When the initial uptake of tricarbonyl(trimethylenemethane)ruthenium after the inhibitor acetylacetone (enol) (100 Pa; a layer with a one-molecule gap in each cell wherever it stays) on wurtzite CoO(0001) with 5.7 bridging OH per nm² (a model of cobalt's native oxide) versus amorphous SiO2 with 4.1 OH per nm² (at 10 Pa precursor) is calculated with transition-state theory on rev-vdW-DF2//r2SCAN+rVV10 (no better than guessing on published processes) (remark: this method missed its lab check on sticking probabilities; first steps on ideal surfaces, not a film's selectivity; one patch of a glass that a learned potential made; the limits are for a further step that takes 1 s or no time; the reference surface relaxed to a lower form; the slab has a lower form; this approach missed its lab check on selectivity; this method nearly closes the oxide's gap; uptake on oxidised Co may be too high), the lower limit of log10 of the uptake rate on oxidised Co over that on SiO₂ at 250 °C is -0.2 and the upper limit of lg(R_Co,ox/R_SiO₂) at T = 250 °C is 2.2.